{"formula": "WFe3", "sg": "No. 221", "xc": "OFR2", "volume [Å³ per atom]": 11.5}
{"formula": "Rh2Al3", "sg": "P-3m1", "xc": "HSE06", "lowest optical phonon at the zone centre (negative if imaginary) [cm⁻¹]": 169.7}
{"formula": "ScGaAlN3", "sg": "No. 156", "case": "+0.5% uniaxial strain along [1-100]", "xc": "OFR2", "energy relative to the unstrained cell [meV/atom]": 0.266, "uniaxial stress, positive in tension [GPa]": 1.876}
{"formula": "gamma′-Ni3Al", "sg": "No. 221", "case": "-1% uniaxial strain along [001]", "xc": "HSE06", "volume [Å³ per atom]": 11.1}